First-principles data

CsRbLi4Cl6 [C2/m] by HSE06@PBE → calculated bandgap 6.44 eV
CoSe (cobalt monoselenide) [P63/mmc, No. 194] by GGA-PBEsol → lowest optical-branch frequency at the BZ center (negative for an imaginary mode) 95.83 cm⁻¹